Simulation summary

We ran r2SCAN molecular dynamics on a recoiling Si atom in SiC [P63mc] (4H polytype, on one of the polytype's inequivalent sites, bonded to 4 C, 192-atom cell at 0 K, kicked about 3° off [10-10], 17° from pointing at a bonded neighbour, on a line that passes 0.5 Å from the C atom 1.8 Å ahead, one trajectory after a recoil of 24.8 eV) and found that its kinetic energy of the primary knock-on atom at 36.67 fs is 0.12 eV, its kinetic energy of the primary knock-on atom at 56.3 fs is 0.45 eV, its kinetic energy of the primary knock-on atom at 81.55 fs is 2.74 eV, its kinetic energy of the primary knock-on atom at 124.29 fs is 0.64 eV, its kinetic energy of the primary knock-on atom at 183.89 fs is 0.34 eV and its kinetic energy of the primary knock-on atom at 275.17 fs is 0.05 eV. We ran r2SCAN molecular dynamics on a recoiling Si atom in elemental silicon [Fd-3m] (single 14.3 eV recoil along [-1 -0.48 0.9] in a 144-atom cell at 0 K, 4-fold Si coordination, launched 16° from the vector to a bonded neighbour, initial line of flight passing 0.7 Å from the Si atom 2.3 Å ahead) and found that its kinetic energy of the primary knock-on atom at 37.01 fs is 1.08 eV, its kinetic energy of the primary knock-on atom at 54.6 fs is 0.32 eV and its kinetic energy of the primary knock-on atom at 86.21 fs is 0.01 eV. When a recoiling Si atom in ordered Si<sub>0.5</sub>Ge<sub>0.5</sub> [F-43m] (22.6 eV PKA bonded to 4 Ge, 144-atom supercell, 0 K, recoil along [1 1 0.17], 28° from the direction to a bonded neighbor, impact parameter 0.5 Å relative to the Si atom 3.9 Å ahead, single trajectory) is calculated with r2SCAN molecular dynamics, the kinetic energy of the primary knock-on atom at 3.64 fs is 21.03 eV, the kinetic energy of the primary knock-on atom at 5.53 fs is 18.71 eV, the kinetic energy of the primary knock-on atom at 7.56 fs is 15.21 eV, the kinetic energy of the primary knock-on atom at 11.11 fs is 10.35 eV, the kinetic energy of the primary knock-on atom at 16.4 fs is 11.71 eV and the kinetic energy of the primary knock-on atom at 25.16 fs is 10.92 eV. When a recoiling Al atom in aluminum(III) oxide (corundum-type, 6-fold O coordination, 190-atom cell, T = 0 K, single 81 eV recoil event along [1 -0.12 -0.88 -0.05], 38° from the vector to a bonded neighbor, aimed to pass 0.8 Å from the Al atom 2.7 Å ahead) is calculated with r2SCAN molecular dynamics, the kinetic energy of the primary knock-on atom at 36.03 fs is 0.10 eV, the kinetic energy of the primary knock-on atom at 53.93 fs is 0.33 eV, the kinetic energy of the primary knock-on atom at 81.34 fs is 0.20 eV, the kinetic energy of the primary knock-on atom at 121.72 fs is 0.91 eV, the kinetic energy of the primary knock-on atom at 180.77 fs is 0.62 eV and the kinetic energy of the primary knock-on atom at 271.66 fs is 0.03 eV. When a recoiling C atom in C [Fd-3m] (bonded to 4 C, 184-atom cell at 0 K, kicked about 3° off [111], 3° from pointing at a bonded neighbour, on a line that passes 0.1 Å from the C atom 1.5 Å ahead, one trajectory after a recoil of 35.7 eV) is calculated with r2SCAN molecular dynamics, the kinetic energy of the primary knock-on atom at 2.45 fs is 22.34 eV, the kinetic energy of the primary knock-on atom at 3.79 fs is 5.05 eV, the kinetic energy of the primary knock-on atom at 5.23 fs is 0.22 eV, the kinetic energy of the primary knock-on atom at 7.05 fs is 1.43 eV, the kinetic energy of the primary knock-on atom at 11.37 fs is 4.50 eV and the kinetic energy of the primary knock-on atom at 16.95 fs is 5.45 eV. We ran r2SCAN molecular dynamics on a recoiling O atom in silicon(IV) oxide (alpha-quartz lattice, 180-atom simulation box at 0 K, single 22.6 eV recoil event along [0.45 0.55 -1 -0.62] from a site 2-fold coordinated by Si, 48° off head-on with a bonded neighbor, O atom 4.5 Å along and 0.6 Å off the launch line) and found that its kinetic energy of the primary knock-on atom at 311.69 fs is 0.12 eV. We ran r2SCAN molecular dynamics on a recoiling O atom in hafnium(IV) oxide (monoclinic baddeleyite structure, axes a < b < c, β = 99°, bonded to 4 Hf, 192-atom cell at 0 K, kicked along [1 0.07 0.37], 61° from pointing at a bonded neighbour, on a line that passes 0.9 Å from the O atom 2.8 Å ahead, one trajectory after a recoil of 27.1 eV) and found that its kinetic energy of the primary knock-on atom at 311.8 fs is 0.39 eV and its kinetic energy of the primary knock-on atom at 469.3 fs is 0.11 eV. We ran r2SCAN molecular dynamics on a recoiling Mg atom in magnesium monoxide [Fm-3m] (single 81 eV recoil along [-1 -0.15 0.14] in a 184-atom cell at 0 K, 6-fold O coordination, launched 12° from the vector to a bonded neighbour, initial line of flight passing 0.4 Å from the O atom 2.0 Å ahead) and found that its kinetic energy of the primary knock-on atom at 34.13 fs is 1.18 eV, its kinetic energy of the primary knock-on atom at 52.39 fs is 0.69 eV, its kinetic energy of the primary knock-on atom at 76.65 fs is 0.49 eV, its kinetic energy of the primary knock-on atom at 114.34 fs is 1.62 eV, its kinetic energy of the primary knock-on atom at 173.14 fs is 0.05 eV and its kinetic energy of the primary knock-on atom at 257.46 fs is 0.06 eV. When a recoiling N atom in trisilicon tetranitride (β-phase Si<sub>3</sub>N<sub>4</sub>, 24.8 eV primary knock-on atom from a site off the C<sub>3</sub> axes, 3-fold coordinated by Si, 182-atom simulation cell at 0 K, launched in the [0.21 -0.78 0.57 1] direction, 27° from head-on with a bonded neighbour, aimed to miss the Si atom 1.5 Å ahead by 0.8 Å, one run) is calculated with r2SCAN molecular dynamics, the kinetic energy of the primary knock-on atom at 2.49 fs is 19.83 eV, the kinetic energy of the primary knock-on atom at 3.91 fs is 12.92 eV, the kinetic energy of the primary knock-on atom at 5.73 fs is 8.36 eV, the kinetic energy of the primary knock-on atom at 7.79 fs is 9.54 eV, the kinetic energy of the primary knock-on atom at 11.76 fs is 8.18 eV and the kinetic energy of the primary knock-on atom at 17.49 fs is 5.62 eV. We ran r2SCAN molecular dynamics on a recoiling N atom in aluminium nitride [P6<sub>3</sub>mc] (wurtzite phase, 117 eV PKA bonded to 4 Al, 192 atoms, T = 0 K, launched ~3° off [000-1] and 3° off the vector to a bonded neighbor, aimed to miss the Al atom 1.9 Å ahead by 0.1 Å, one MD run) and found that its kinetic energy of the primary knock-on atom at 25.8 fs is 9.10 eV, its kinetic energy of the primary knock-on atom at 38.68 fs is 2.31 eV, its kinetic energy of the primary knock-on atom at 58.77 fs is 1.13 eV, its kinetic energy of the primary knock-on atom at 88.09 fs is 1.21 eV, its kinetic energy of the primary knock-on atom at 130.71 fs is 0.60 eV and its kinetic energy of the primary knock-on atom at 196.79 fs is 0.50 eV. When a recoiling O atom in disilicon dinitride oxide (single 13.1 eV recoil event, 200-atom sinoite supercell with a > b > c at 0 K, struck atom 2-fold coordinated by Si, momentum along [0.31 -1 -0.4], at 80° to the direction of a bonded atom, initial line of flight passing 0.8 Å from the N atom 4.1 Å ahead) is calculated with r2SCAN molecular dynamics, the kinetic energy of the primary knock-on atom at 2.68 fs is 12.34 eV, the kinetic energy of the primary knock-on atom at 4.48 fs is 11.34 eV, the kinetic energy of the primary knock-on atom at 6.31 fs is 10.09 eV, the kinetic energy of the primary knock-on atom at 8.21 fs is 8.66 eV, the kinetic energy of the primary knock-on atom at 12.38 fs is 5.70 eV and the kinetic energy of the primary knock-on atom at 18.82 fs is 2.70 eV. We ran r2SCAN molecular dynamics on a recoiling As atom in gallium monoarsenide [F-43m] (single 22.6 eV recoil along [-0.2 -1 -0.57] in a 144-atom cell at 0 K, 4-fold Ga coordination, launched 29° from the vector to a bonded neighbour, initial line of flight passing 1.2 Å from the Ga atom 2.1 Å ahead) and found that its kinetic energy of the primary knock-on atom at 5.76 fs is 21.30 eV, its kinetic energy of the primary knock-on atom at 8.83 fs is 19.29 eV, its kinetic energy of the primary knock-on atom at 12.08 fs is 16.17 eV, its kinetic energy of the primary knock-on atom at 17.65 fs is 11.20 eV, its kinetic energy of the primary knock-on atom at 26.4 fs is 9.58 eV and its kinetic energy of the primary knock-on atom at 40.6 fs is 7.41 eV.